Ag1 Sn1 in P6_3/mmc, no. 194 was studied in r²SCAN+D3(BJ), where its electronic DOS in a window of about ±0.2 eV centered on the Fermi energy equals 0.356 states/eV per atom and its average electron speed at the Fermi level equals 11.59 10⁵ m/s.

Ni1 Sb1 in Cmcm, no. 63 was studied in PW91, where its theoretical VBM–CBM gap equals 0.00 eV.